First-principles data

* zinc-blende aluminium phosphide, +1.6% strain applied along the [001] axis: GW (G0W0 from PBE) theoretical E_gap 2.29 eV; vs lab value: unstrained AlP (F-43m): band gap = 2.45 eV (300 K)